Calculated properties

* Pb2ZrTiO6 in P4mm: AM05 mean atomic volume 13.7 A^3/atom
* InO7ScSiSn in P1: LDA formation enthalpy -2.57 eV per atom
* MnTe in Fm-3m, spins alternating (001) planes: PBEsol DOS within ~0.4 eV of EF 0.679 states/eV per atom, largest atomic spin magnetic moment 3.987 μ_B, energy relative to the FM-initialized state 3.21 meV per Mn atom [lab value: MnTe (NiAs type, P63/mmc): ordered moment 5 μB (for Mn)]
* ordered MnSe0.5Te0.5 in P3m1: PBE (remark: not the ground state) magnetic moment per atom 2.48 μB per atom